Simulation summary

Task: estimate the r2SCAN meta-GGA result for Pu2C3-type Ce2C3.
Answer: calculated band gap E_g 0.00 eV
In experiments on it, the band gap is 0 eV (Pu2C3 type, metallic, no gap).

Q: What does r2SCAN+rVV10 give for triclinic Sn2CaF6 in P-1?
A: The calculated band gap E_g is 3.66 eV.